Calculated properties

With hybrid DFT (HSE06), we obtain for the Ge_Ga–O_i complex in monoclinic gallium oxide (charge 0, spin 1/2, on the Ga site with 4 O at a mean 1.84 Å, about C1 symmetry, nucleus: Ga with 6 O at 1.93 to 2.07 Å, 2.89 Å from the atom with the most spin) (remark: this charge is never the stable one; the isotropic part lacks core polarization) a smallest-magnitude principal value of the ⁶⁹Ga hyperfine tensor of -23.1 MHz, an intermediate-magnitude principal value of the ⁶⁹Ga hyperfine tensor of -23.6 MHz and a largest-magnitude principal value of the ⁶⁹Ga hyperfine tensor of -25.0 MHz.
With DFT (PBEsol), we obtain for w-Zn0.67Mg0.33O with 4.17% La and 2.08% compensating vacancies on the cation sublattice (stress-free, one quasi-random Zn29Mg16La2O48 cell, single domain) (remark: not checked against measurements) a piezoelectric stress coefficient e33 of 1.56 C/m², a piezoelectric stress coefficient e31 of -0.46 C/m², a piezoelectric stress coefficient e15 of -0.41 C/m² and an effective e31 of a clamped film of -1.32 C/m².
With rev-vdW-DF2, we obtain for the reaction SiH2CH3* → SiHCH3* + H* on Ni/Si-terminated NiSi(010) (axes b < a < c) (remark: not checked against measurements; a bond is so stretched that an adsorbate may be little more than its pieces) a ΔE_rxn (species adsorbed separately) of -0.56 eV.
With DD-r²SCAN + one-dimensional multiphonon theory with HSE06 coupling, we obtain for B on Be's site in wurtzite BeO (P63mc) (net spin 1 μB at charge -2 and 0 μB at charge -3, in a metastable form at charge -2) (remark: one charge is never the lowest (negative U); one vibration describes it poorly; the repulsion is overstated; such values missed their lab check badly, and real capture can be far faster) an electron-capture cross section of the -2 charge state at 300 K, direct multiphonon process of 1.1e-21 cm².
Calculations on Si at the coincidence-site interface joining Cu(001) to TiN(001) (substituting on the most compressed Cu site, one solute atom per 0.83 nm², matched at 13:9 surface cells, rotated by 33.7°, TiN strained by 1.5% and 1.5%) with DFT (r2SCAN) (remark: not checked against measurements; an idealized interface, with no sites tried inside the TiN) yield a segregation energy relative to a substitutional site in bulk Cu (negative = favorable segregation) of -0.20 eV.
Calculations on Sb migration by the vacancy mechanism in NbN (P-6m2) (on N's site, paired with a vacancy of N) with PBEsol on r²SCAN geometries (remark: not checked against measurements; a structure wasn't relaxed in its final electronic state; activation energies built on it missed their lab check) yield an Em in the (001) plane of 3.97 eV, an upper limit on the migration energy for diffusion in all three dimensions of 5.07 eV and a peak energy of the highest impurity–vacancy exchange step, measured from the most strongly bound impurity–vacancy pair of 3.97 eV.
With r²SCAN+rVV10//rev-vdW-DF2, we obtain for the reaction Hf(CH2)(CH3)* → Hf(CH3)* + CH2* on Si-terminated HfSi(210) (axes b < c < a) (remark: this method puts whole depositions too far uphill) a ΔE_rxn (species adsorbed separately) of 0.51 eV.
Calculations on the B_Mg–Sc_Mg complex in periclase (magnesium oxide) (charge +1, spin 1/2, about Cs symmetry, nucleus: Mg with 6 O at 2.04 to 2.12 Å and 1 B at 2.53 Å, 2.53 Å from the atom with the most spin) with PBEsol on HSE06 geometries (remark: the isotropic part lacks core polarization) yield a ²⁵Mg isotropic hyperfine coupling constant of -6.34 MHz and a b(²⁵Mg) = (A∥ − a)/2 of -0.13 MHz.
Calculations on (CH3)3CNH2 on F/Rh(111) at an F precoverage of 9.9 atoms/nm² (1.01 nm² cell) with rev-vdW-DF2 (remark: this method missed its lab check on clean surfaces) yield a surface binding energy of the adsorbate, Eb (negative if bound) of -2.39 eV and a coverage-induced change in adsorption energy from the clean surface (positive if weaker) of -0.95 eV.
Calculations on an O atom (bonded to 2 Ga and 2 Zn at 1.89 to 2.07 Å) in amorphous Ga-Zn-O with Ga:Zn = 1:1 (defect-free, quenched sample 3) with DFT (r2SCAN) (remark: such values missed their lab check; a learned potential made the glass) yield a ¹⁷O C_Q of 2.08 MHz and a ηQ of 0.56.
Calculations on the reaction Si-CH3 + HBr → Si-Br + CH4 of one molecule with one Si-CH3 bond in carbon-doped oxide (SiCOH) with one CH3 per Si (amorphous Si22C22O33H66 model) (at one 1.84 Å bond picked as typical, with the attacked Si bonded to O at 1.62, O at 1.63, O at 1.63 and C at 1.84 Å, and the leaving C to 3 H and 1 Si at angles of 111°, 111° and 111° to the bond, in the product) with r²SCAN+rVV10 (remark: the glass is a bond-switching model) yield a QTAIM charge of the attacked Si center of 3.16 e and a partial charge (Bader) on the molecule's Br of -0.71 e.
Calculations on the etch step CF4(g) → CF3 (on 1 Si) + F (on 1 Si), with the surface's Si-Si parted (CF4 breaking its C-F bond) on bare Si(111)-(2×2) with adatoms and rest atoms (1.54 nm² cell) with transition-state theory on rev-vdW-DF2//r²SCAN+rVV10 (remark: not checked against measurements; a spin crossing wasn't calculated) yield a log10 of the rate in s⁻¹ at which a free site reacts over the barrier with the gas at 1 Torr, 25 °C of -19.7, a log10 of the rate in s⁻¹ at which a free site reacts over the barrier with the gas at 1 Torr, 250 °C of -9.8, a log10 of the rate in s⁻¹ at which a free site reacts over the barrier with the gas at 1 Torr, 600 °C of -4.3, a log10 k (k in s⁻¹) at 25 °C, starting from the adsorbed state of -12.5 and a log10 k (k in s⁻¹) at 250 °C, starting from the adsorbed state of -1.7.
With harmonic transition-state theory on RPBE//rev-vdW-DF2, we obtain for the reaction Ir(EtCp)(cod)* → Ir(cod)* + (EtCp)* on Ir(211) precovered with 7.7 NH per nm² (1.82 nm² cell, cod: 1,5-cyclooctadiene) (remark: the saddle has no imaginary mode on a rigid slab; any barrier to entering the layer is left out; DFT didn't follow the whole path; may be too fast, as any rise to the separated fragments isn't counted) a log₁₀ of the reaction probability per gas-surface collision at 300 °C, without blocking by the layer of -26.6.
Calculations on Cd_C in diamond (carbon) (charge +1, spin 3/2, about Td symmetry, nucleus: Cd with 12 C at 1.92 to 2.58 Å, part of the defect, 1.92 Å from the atom with the most spin) with r²SCAN on HSE06 geometries yield a spin-up minus spin-down electron count in the atom's Voronoi cell of 0.289 electrons.
With r²SCAN+rVV10 on rescaled rev-vdW-DF2 geometries, we obtain for S substituting for one Ti atom 4.5 Å beneath the Si-terminated (021) surface of C49-TiSi2 (axes a < c < b, S relaxes off the site) (remark: the same calculation in rev-vdW-DF2 missed its lab check on pure metals; the real surface would probably be partly covered by its own adatoms; metastable, as a structure with a displaced host atom lies lower) a formation energy of substitutional S on the Ti site relative to H2S(g) − H2(g) and Ti(s) of 4.21 eV.
Calculations on interstitial-type O defect near the interface of a monoclinic HfO2(001) layer on non-crystalline SiO2 (5.1 Å into the monoclinic HfO2 from interface 2, bonded to 3 Hf + 1 O at charge +2, bonded to 3 Hf at charge -2, Fermi level at the VBM of monoclinic HfO2, against O2 molecules) with HISS (remark: one site in one model; the defect moves or rebonds away from this site; not checked against measurements) yield a defect formation energy E_f for q = 0 of 1.48 eV, a defect formation energy E_f for q = -1 of 4.19 eV and a defect formation energy E_f for q = -2 of 6.24 eV.
Calculations on S at a Σ = 13 (31-40)[0001] symmetric tilt GB in hexagonal close-packed Ru (one solute atom per 0.83 nm²) with DFT (r2SCAN) (remark: this method missed its lab check) yield a segregation energy at the most stable site, relative to a substitutional site in bulk Ru (negative = favorable segregation) of -2.41 eV.
Calculations on the etch step HF(g) → F (on 1 W) + H (on 1 N) (HF splitting its H-F bond, starting over W and N) on bare tetragonal W2N(001), of the β-Mo2N type (1.46 nm² cell) with r²SCAN+rVV10 (remark: the surface is metastable, as it has a lower form) yield an interatomic F-H distance in the activated complex (bond cleaved by the reaction) of 1.10 Å and a lower bound on the imaginary-mode wavenumber of the transition state of 691 cm^-1.
Calculations on an O atom (bonded to 1 In and 2 Ga; 3.98 Å from the defect) at an O vacancy (charge 0; the missing O was bonded to 2 In and 2 Ga; nearest metals Ga at 1.6 Å, In at 2.0 Å, In at 2.2 Å, Ga at 2.2 Å and Zn at 3.5 Å) in amorphous 2:3:1 indium-gallium-zinc oxide with DFT (r2SCAN) (remark: such values missed their lab check; a learned potential made the glass) yield a ¹⁷O C_Q of 4.70 MHz and a ηQ of 0.41.
With r²SCAN+rVV10, we obtain for the etch step SOCl2(g) → Cl (on 1 Al) + SOCl (on 1 Al and 1 N), with the surface's Al-N formed, and Al-N parted (SOCl2 breaking its S-Cl bond) on clean (10-10) facet of AlN (0.93 nm² cell) (remark: crowded by its periodic images) a slab valence band maximum (VBM) including surface states, relative to vacuum, before reaction of -5.84 eV and a position of the slab's lowest empty level prior to reaction, with the vacuum level set to zero of -2.73 eV.
With HSE06 ΔSCF, we obtain for an O atom (bonded to 1 Si at 1.64 Å and 2 Ga at 1.95 to 2.10 Å; 2.1 Å from the defect's centre; 0.6 Å into the amorphous SiO2 from the interface at the metal face (0001) of Al0.25Ga0.75N) at a Ga dangling bond (backed by three N) (charge +1; 0.7 Å into the Al0.25Ga0.75N from the interface at the metal face (0001) of Al0.25Ga0.75N) in a stack of Al0.25Ga0.75N/SiO2 heterostructure formed on the polar surfaces of Al0.25Ga0.75N (remark: atoms' shifts narrowly missed their lab check; one small model of the interface) an O 1s chemical shift from the average binding energy in the bulk-like region of the amorphous SiO2 in the absence of the defect of -0.15 eV.
With DFT (r2SCAN), we obtain for Ir_Sc in C-type scandium oxide (on the 8a site with 6 O neighbours at a mean 2.12 Å) (remark: the spin is unsure) a number of singly occupied orbitals in the +3 charge state of 3, a number of singly occupied orbitals in the +2 charge state of 2, a number of singly occupied orbitals in the +1 charge state of 1, a number of singly occupied orbitals in the 0 charge state of 0.0, a number of singly occupied orbitals in the -3 charge state of 1 and a number of singly occupied orbitals in the -4 charge state of 0.0.
Calculations on a Cl substitutional on C paired with a vanadium substitutional on Si in 4H-silicon carbide (on the quasi-cubic site of C and the quasi-cubic site of Si, net spin 1 μB at charge +3 and 2 μB at charge +2) with hybrid DFT (HSE06) (remark: such energies were too low in their lab check) yield an Eem^vert (e⁻ capture, initial q = +3) of 2.01 eV, a vertical electron photoionization energy of the defect in charge state +2 of 3.00 eV, a vertical photoluminescence energy for hole capture at charge +2 of 0.14 eV and a vertical photoionisation energy for hole release from charge state +3 of 1.13 eV.
Calculations on H interstitial in an amorphous In-Sb mixed oxide (In:Sb = 5:1 by moles of metal) (mean over sites) with hybrid DFT (HSE06) (remark: a learned potential made the glass; not checked against measurements; in r2SCAN it would probably ionise first at some sites) yield a smallest activation energy for an elementary H jump between metal cations, charge state -1 of 0.56 eV.
Calculations on Si_O in rutile germanium dioxide (P42/mnm) with r²SCAN with HSE06 band edges (remark: an unsure finite-size correction; such peaks were too low in GaN) yield an emission maximum assuming radiative electron capture by a center of charge +6 of 1.22 eV.
With HSE06 on r²SCAN geometries, we obtain for InN:Si (P6₃mc) with [Si] = 8.9×10²⁰ cm⁻³ (2.78% of In sites) (periodic array of neutral dopants, at the undoped r2SCAN lattice, no spin-orbit coupling) (remark: not checked against measurements) a free electrons per dopant of 1 and a computed host Eg without dopants of 0.660 eV.
Calculations on the gas-phase dissociative ionization e⁻ + B(NH2)(NHtBu)2 → B(NH2)(NHtBu)⁺ + NHtBu + 2 e⁻ with r²SCAN-D4//ωB97X-D3(BJ) (remark: not checked against measurements) yield a thermochemical threshold at 0 K of 9.95 eV.
Calculations on near-interfacial interstitial C in a stack of nitrided SiO2 on the polar faces of 4H-SiC (1.2 Å into the amorphous SiO2 from interface 1, the Si face, (0001), of 4H-SiC against nitrided SiO2, bonded to 1 C + 1 H at charge +2, bonded to 1 C + 1 H + 2 Si at charge -2) with TASK (remark: one site in one model; the defect moves or rebonds away from this site; not converged with the cell's size; the same calculation in HSE06 missed its lab check) yield a +2/+1 CTL referenced to the 4H-SiC VBM of 0.48 eV.
With DFT (r2SCAN), we obtain for an O atom (bonded to 2 Ga and 1 Zn; 2.87 Å from the defect) at an O vacancy with one H 2.8 Å away (charge -1; as H on metal; the missing O was bonded to 2 Ga and 1 Zn; the metals nearest to the vacant site are Ga at 1.5 Å, Ga at 1.5 Å, Zn at 2.6 Å, Ga at 3.5 Å and Zn at 3.5 Å) in amorphous Ga-Zn-O with Ga:Zn = 2:1 (remark: not checked against measurements; a learned potential made the glass; metals trap two of the electrons; without the cell's charged background, about 0.2 eV higher per unit of positive charge; with the core hole its sign may differ) an O 1s BE shift (initial state only) vs. mean O BE of the defect-free film of -0.31 eV and an O 1s binding energy shift in the initial-state approximation, relative to the same atom without the defect of -0.12 eV.
With DFT (PBEsol), we obtain for monoclinic (P21/c) ZrO2 with Ca on 6.25% of the cation sites and compensating vacancies on 3.12% of the O sites (clamped to the polar phase's (001) plane at 0% biaxial strain, in its own lowest orientation, one quasi-random Zr30Ca2O62 cell) (remark: not checked against measurements) a shortest lattice parameter of the pseudocubic cell of 5.079 Å, an intermediate pseudocubic lattice constant of 5.206 Å and a long-axis lattice parameter of the pseudocubic cell of 5.340 Å.
With DD-PBE0 on HSE06 geometries, we obtain for the La_Hf–Cu_i complex in baddeleyite-type hafnium oxide (charge -1, spin 1/2, about C1 symmetry, nucleus: O with 4 Hf at 2.08 to 2.32 Å and 1 Cu at 2.23 Å, 2.23 Å from the atom with the most spin) (remark: this charge is never the stable one) an isotropic ¹⁷O HFCC of -58.6 MHz, an electron–nuclear dipolar coupling constant T for ¹⁷O (A∥ = A_iso + 2T) of -11.4 MHz, a ¹⁷O quadrupolar coupling constant CQ of 1.42 MHz and a spin-up minus spin-down electron count in the atom's Voronoi cell of 0.082 electrons.
With PBEsol on r²SCAN+rVV10 geometries, we obtain for a short-circuited TiN(111)/Al0.67Sc0.33N(0001)/TiN(111) capacitor with a wurtzite film and Ti-terminated electrodes (8 cation planes thick, ordered alloy with zigzag chains of the rarer cation, rock-salt TiN strained to fit the film, abrupt single-domain model, with Hf in place of all the outermost cations at its top interface) (remark: not checked against measurements; the electrode is strained by up to 5.6%) a difference in electron barrier height averaged over both contacts (upward minus downward polarisation) of -0.53 eV and an energy difference between polarization states (up minus down) of -0.75 J m-2.